Computed values

Within PBEsol, a (110) film of LaSe (about 8 Å thick, with Lu for the outermost La) is found to have an electron work function of 3.39 eV.
The (11-20) facet of 1H-CaAlSi (6.3 Å film) was studied in PBE+D3, where its electron work function equals 4.20 eV.
The (001) facet of orthorhombic Ti2CrN3 (space group Immm) (13.2 Å film) was studied in r2SCAN, where its electron work function equals 3.29 eV.
The (010) facet of monoclinic TaNbP2 (space group Cm) (8.3 Å film) was studied in LDA, where its electron work function equals 4.91 eV.
The (11-20) facet of trigonal TaMoCN (space group P3m1) (5.9 Å film) was studied in revPBE, where its electron work function equals 3.67 eV.
Within PBE, the (100) surface of Au2InSn (space group Pmn21) (8.1 Å film) is found to have an electron work function of 4.11 eV.
Within PBEsol, the (001) facet of B19 MoIr (space group Pmma) (14.4 Å film) is found to have an electron work function of 5.11 eV.
An ultrathin sheet of trigonal Cd2PCl (space group P3m1) (2 layers) was studied in PBEsol+D3 (remark: doubtful), where its electron work function equals 4.25 eV.
Within PBEsol, the (001) facet of orthorhombic TaW2 (space group Fmmm) (13.5 Å film) is found to have an electron work function of 4.90 eV.
Within PBE, the (010) facet of orthorhombic CoFe (space group Cmmm) (8.0 Å film) is found to have an electron work function of 4.03 eV.
Within PBE, the (010) facet of monoclinic Pt6STe5 (space group Cm) (17.5 Å film) is found to have an electron work function of 4.75 eV.
A slab model of the (0001) surface of Ag (about 7 Å thick, with Au for the outermost Ag) was studied in RPBE, where its electron work function equals 4.84 eV.
Experimentally, CoSi (P213) has a work function of 4.87 eV (polycrystal). The (001) facet of B20 CoSi (space group P213) (4.4 Å film) was studied in PBEsol, where its electron work function equals 4.72 eV.
In the lab, Cu (Fm-3m) shows a work function of 4.7 eV (approximate value, photoelectric). The (0001) facet of dhcp Cu (6.2 Å film) was studied in PW91, where its electron work function equals 4.79 eV.
Within PBEsol, the (11-20) facet of rhombohedral Zr2CN (space group R-3m) (6.5 Å film) is found to have an electron work function of 3.30 eV.
Within LDA, a slab model of the (001) surface of VO2 (about 7 Å thick, with Mn for the outermost V) is found to have an electron work function of 5.07 eV.